{"compound": "4H-carborundum", "system": "Pd at the Si position (Pd_Si), 4H polytype, hexagonal (h) Si site, charge -1, 3 unpaired electrons", "method": "HSE06", "remark": "its small supercell probably lowers the symmetry; from a small supercell, whose images affect the defect strongly", "smallest eigenvalue of the on-site force-constant matrix of Pd [eV/Å²]": 14.0, "middle eigenvalue of the on-site force-constant matrix of Pd [eV/Å²]": 14.1, "largest eigenvalue of the on-site force-constant matrix of Pd [eV/Å²]": 14.2}